Calculations on an In atom (neighbours O at 2.12, 2.12, 2.15, 2.16 and 2.23 Å; nearest metal Zn at 3.19 Å; 3.91 Å from the defect) at an O vacancy holding one H (charge 0; as H on metal; the missing O was bonded to 1 In and 2 Zn; nearest metals Zn at 1.8 Å, In at 1.9 Å, Zn at 2.1 Å, Zn at 2.5 Å and Zn at 3.2 Å) in InGaZnO4 (amorphous, low density, 5.24 g/cm³) with DFT (r2SCAN) (remark: a learned potential made the glass; this form is never the stable one in HSE06) yield a spin-up minus spin-down s-electron count in the atomic PAW sphere of 0.002 electrons, a n_p↑ − n_p↓ within the atomic PAW sphere of 0.001 electrons and a net spin of d character in the atom's projector augmented-wave sphere of 0.001 electrons.